{"compound": "crystalline Ti on an a-Al2O3 substrate, with 4.5 O/nm² at the interface", "method": "r2SCAN meta-GGA", "remark": "a learned potential made the glass", "electrode work function (WF) after interface cleavage [eV]": 4.009, "work of separation W_sep without relaxation [J/m²]": 2.919}
{"compound": "crystalline Hf3VN4 on an a-ZrO2 substrate", "method": "r2SCAN meta-GGA", "remark": "a learned potential made the glass", "electrode work function (WF) after interface cleavage [eV]": 2.899, "work of separation W_sep without relaxation [J/m²]": 2.827}
{"compound": "largely disordered LaTi on amorphous ZrO2 with 7 O/nm² between them", "method": "r2SCAN meta-GGA", "remark": "a learned potential made the glass", "electrode work function (WF) after interface cleavage [eV]": 2.765}
{"compound": "CdCu on an a-HfO2 substrate", "method": "r2SCAN meta-GGA", "remark": "a learned potential made the glass", "electrode work function (WF) after interface cleavage [eV]": 3.975, "work of separation W_sep without relaxation [J/m²]": 0.668}
{"compound": "crystalline IrTa on an a-Al2O3 substrate, with 4.5 O/nm² at the interface", "method": "r2SCAN meta-GGA", "remark": "a learned potential made the glass", "electrode work function (WF) after interface cleavage [eV]": 5.403, "work of separation W_sep without relaxation [J/m²]": 3.101}
{"compound": "crystalline Mo3Ru on an a-Al2O3 substrate, with 7 O/nm² at the interface", "method": "r2SCAN meta-GGA", "remark": "a learned potential made the glass", "electrode work function (WF) after interface cleavage [eV]": 5.475, "work of separation W_sep without relaxation [J/m²]": 2.305}
{"compound": "Mn3Ir on amorphous HfO2", "method": "r2SCAN meta-GGA", "remark": "a learned potential made the glass", "electrode work function (WF) after interface cleavage [eV]": 4.405, "work of separation W_sep without relaxation [J/m²]": 2.542}
{"compound": "crystalline TaYN2 on an a-ZrO2 substrate, with 2 O/nm² at the interface", "method": "r2SCAN meta-GGA", "remark": "a learned potential made the glass", "electrode work function (WF) after interface cleavage [eV]": 4.221, "work of separation W_sep without relaxation [J/m²]": 4.342}
{"compound": "largely disordered Mg on an a-HfO2 substrate, with 2 O/nm² at the interface", "method": "r2SCAN meta-GGA", "remark": "a learned potential made the glass", "electrode work function (WF) after interface cleavage [eV]": 3.785, "work of separation W_sep without relaxation [J/m²]": 2.595}
{"compound": "NbSi3 on an a-ZrO2 substrate", "method": "r2SCAN meta-GGA", "remark": "a learned potential made the glass", "electrode work function (WF) after interface cleavage [eV]": 4.669, "work of separation W_sep without relaxation [J/m²]": 1.637}
{"compound": "crystalline Ru3W on an a-Al2O3 substrate, with 7 O/nm² at the interface", "method": "r2SCAN meta-GGA", "remark": "a learned potential made the glass", "electrode work function (WF) after interface cleavage [eV]": 5.890, "work of separation W_sep without relaxation [J/m²]": 1.544}
{"compound": "Ag3Ti on an a-HfO2 substrate", "method": "r2SCAN meta-GGA", "remark": "a learned potential made the glass", "electrode work function (WF) after interface cleavage [eV]": 3.822, "work of separation W_sep without relaxation [J/m²]": 1.631}